Within r2SCAN meta-GGA, ScZn2Si [P4/mmm] is found to have a unscreened plasma energy of free electrons of 5.96 eV, a least unscreened plasma energy over polarisations of 5.19 eV, a lowest plasmon of 15.47 eV, a sunlight absorbed by an opaque piece of 38 %, a daylight through a 10 nm film of 13 % and a width of hyperbolic range of 0.00 eV.
Within r2SCAN+rVV10, Cs1 H1 I3 Rb1 [Cmcm, No. 63] is found to have a volume of 46.4 Å³ per atom.
Be1 Cd1 O2 [Pna21, No. 33] was studied in r2SCAN meta-GGA, where its elastic constant (C11) equals 202 GPa, its elastic constant (C12) equals 129 GPa, its elastic constant (C13) equals 87.2 GPa, its elastic constant (C22) equals 243 GPa, its elastic constant (C23) equals 131 GPa and its elastic constant (C33) equals 279 GPa.
Ir2 Y4 Zn1 [R-3m, No. 166] was studied in r2SCAN meta-GGA, where its interband ε2 (0.5 eV) equals 51, its interband ε2 (0.75 eV) equals 28, its interband ε2 (1 eV) equals 20, its interband ε2 (1.25 eV) equals 17, its interband ε2 (1.5 eV) equals 16 and its interband ε2 (2 eV) equals 12.
Within r2SCAN meta-GGA, Al3 Ge2 Nb3 Ni1 [P-62m, No. 189] is found to have a states at the Fermi level of 0.26 per eV per atom.
Within r2SCAN meta-GGA, Sr2Rh4ZnGa3 [P-4m2] (remark: metallic, and in good metals electrons carry most of the heat) is found to have a bulk over shear modulus of 2.79, a longitudinal sound speed of 4.51 km/s, a transverse sound speed of 2.22 km/s, a mean sound speed of 2.50 km/s, a Debye temperature of 279 K and a minimum lattice thermal conductivity of 0.70 W/(m K).
Ag1 Gd1 Rb1 Te3 [Cmcm, No. 63] was studied in r2SCAN+rVV10, where its band centre from the Fermi level (filled shells, Gd 4f) equals -4.84 eV, its electrons per atom (filled shells, Te 5s) equals 1.8, its band centre from the Fermi level (filled shells, Te 5s) equals -10.23 eV, its electrons per atom (filled shells, Te 5p) equals 4.6 and its band centre from the Fermi level (filled shells, Te 5p) equals -1.58 eV.
Nb1 O6 Ta1 Zn1 [P-31c, No. 163] was studied in r2SCAN meta-GGA, where its mean Bader charge (Zn) equals 1.46 e, its mean Bader charge (Ta) equals 2.98 e, its mean Bader charge (Nb) equals 2.85 e and its mean Bader charge (O) equals -1.21 e.
Within r2SCAN meta-GGA, Ag1 As3 Cu4 O12 [C2/c, No. 15] is found to have an energy of formation of -1.04 eV per atom.
Cs2Sn(IO3)6 [R-3] was studied in r2SCAN meta-GGA, where its bulk over shear modulus equals 1.30, its longitudinal sound speed equals 3.19 km/s, its transverse sound speed equals 1.96 km/s, its mean sound speed equals 2.17 km/s, its Debye temperature equals 249 K and its minimum lattice thermal conductivity equals 0.59 W/(m K).
Within r2SCAN meta-GGA, CaAlSn [P63/mmc] is found to have a volume of 26.0 Å³ per atom.
Within r2SCAN+rVV10, Ba2H2O [Ibam] is found to have a mean Bader basin volume (Ba) of 30.3 Å³, a mean Bader basin volume (O) of 20.1 Å³ and a mean Bader basin volume (H) of 18.7 Å³.